Computed values

Crystal	Symmetry	System	Functional	Result
ZrNi4Zn	F-43m	(100) surface, no spin	RPBE	surface energy 1.77 J/m²
LuScRu2	Fm-3m	-	PBEsol	volume 16.8 Å³ per atom
BaZnO2 (barium zincate)	P3121	-	DD-r²SCANH with spin-orbit coupling	calculated band gap 5.04 eV
Cu3Au-type Cu3Pt(111) slab	-	-	r2SCAN	surface energy 1.61 J/m²